First-principles data

Al₂Cd(100) surface [Immm], slab thickness = 4.3 Å / DFT (PBEsol) / surface formation energy 1.0 J/m^2
baddeleyite-type TiO2 [P21/c], (100) surface, 14.1 Å film / DFT (PBE) (remark: doubtful: it includes the strain energy of another functional's geometry) / surface formation energy 1.0 J/m^2; vs observed: TiO2 (rutile, P42/mnm): mean surface energy = 2.2 J/m² (calorimetry)
GeSiC [Imm2], (010) surface, 3.4 Å film / DFT (PBEsol) / surface formation energy 1.0 J/m^2
hcp Au(0001) surface [P6₃/mmc], slab thickness = 21.9 Å / DFT (LDA) (remark: doubtful: it includes the strain energy of another functional's geometry) / surface formation energy 1.1 J/m^2; vs observed: Au (Fm-3m): mean surface energy = 1.4 J/m² (solid-vapor)
AlZnScO₄(112̄0) surface [R3m], slab thickness = 6.5 Å / DFT (PBEsol) / surface formation energy 0.4 J/m^2
hcp Ag [P63/mmc], (0001) surface, 9.7 Å film / DFT (PBE) / surface formation energy 0.7 J/m^2; vs observed: Ag (Fm-3m): mean surface energy = 1.13 J/m² (solid-vapor interface)
LaRu2P2 [I4/mmm], (101) surface, 3.8 Å film / DFT (PBEsol) / surface formation energy 1.8 J/m^2
TiSi2-type TiGe₂(001) surface, slab thickness = 11.0 Å / optB88-vdW (remark: doubtful: it includes the strain energy of another functional's geometry) / surface formation energy 1.5 J/m^2
wurtzite MgTe(112̄0) surface [P6₃mc], slab thickness = 9.1 Å / DFT (r2SCAN) / surface formation energy 0.4 J/m^2
rutile SnO2 [P42/mnm], (001) surface, 6.4 Å film / rigid-ion Morse (force field) / surface formation energy 2.4 J/m^2
orthorhombic PtSi [Pnma], (001) surface, 11.8 Å film / PET-OMAD-S (machine-learned potential) / surface formation energy 1.7 J/m^2
diaspore (HAlO₂) [Pnma], (010) surface plane, slab thickness = 7.1 Å / DFT (PBEsol) / surface formation energy 1.8 J/m^2; vs observed: HAlO2 (boehmite, Cmcm): mean surface energy = 0.5 J/m² (surface enthalpy)